When hexagonal tungsten oxide (WO3) [P6_3, #173] is calculated with r2SCAN meta-GGA (remark: no self-trapped carrier was found), the self-trapping energy of the electron polaron is 0.00 eV.